DFT results

Y2Hf2Sn2N in I4/mmm by DFT (r2SCAN) → electric field gradient V_zz at Y -3.49 ×10²¹ V/m², EFG asymmetry parameter η at the Y site 0.00, electric field gradient V_zz at Hf -39.9 ×10²¹ V/m², EFG asymmetry parameter η at the Hf site 0.08, absolute value of eQV_zz/h at the hafnium nucleus 3253 MHz, highest NQR transition frequency for Hf 697 MHz
C6H7BrO4 in P-1 by r²SCAN+rVV10 → electric field gradient V_zz at Br 77.3 ×10²¹ V/m², EFG asymmetry parameter η at the Br site 0.06, absolute value of eQV_zz/h at the bromine nucleus 577 MHz, highest NQR transition frequency for Br 289 MHz
MnFeAl2 in I4/mmm by DFT (r2SCAN) → electric field gradient V_zz at Al -0.89 ×10²¹ V/m², EFG asymmetry parameter η at the Al site 0.00, absolute value of eQV_zz/h at the aluminum nucleus 3.16 MHz, highest NQR transition frequency for Al 0.948 MHz
BaAg2In6 in P4/mmm by DFT (r2SCAN) → electric field gradient V_zz at Ba 2.51 ×10²¹ V/m², EFG asymmetry parameter η at the Ba site 0.00, absolute value of eQV_zz/h at the barium nucleus 14.3 MHz, highest NQR transition frequency for Ba 7.17 MHz, electric field gradient V_zz at Ag -1.91 ×10²¹ V/m², EFG asymmetry parameter η at the Ag site 0.00